First-principles data

crystal  symmetry  theory  net moment [μB/atom]
NaTl₂InF₆  Fm-3m  r²SCAN  0.0